{"formula": "monoclinic P21/c Hf0.75Zr0.25O2 doped with 3.12% Ge on the cation sites", "case": "zero stress, one Hf23Zr8GeO64 special quasirandom structure (SQS)", "xc": "DFT-PBEsol", "remark": "not checked against measurements", "energy above the polar orthorhombic phase (Pca2_1) [meV per formula unit]": -56.1}
{"formula": "O-deficient, Eu-doped monoclinic Hf0.5Zr0.5O2 (P21/c), 6.25% of cation sites holding Eu and 1.56% of O sites empty for charge neutrality", "case": "zero stress, one Hf15Zr15Eu2O63 special quasirandom structure (SQS)", "xc": "DFT (LDA)", "remark": "not checked against measurements", "energy above the polar orthorhombic phase (Pca2_1) [meV per formula unit]": -27.0}